DFT results

rev-vdW-DF2 predicts that the reaction Al(Me-amd)(C2H5)2* → Al(Me-amd)(C2H5)* + C2H5* on Al-terminated Ni2Al3(10-11) (Me-amd: N,N'-dimethylacetamidinate) (remark: further bonds break past the saddle) has a Al-C distance in the transition state (breaking bond) of 2.92 Å, a magnitude of the transition state's imaginary frequency (rigid slab) of 78 cm-1, a net Bader charge on the adsorbate in the transition state of -1.58 e and a zero-point correction to the forward barrier of -0.02 eV.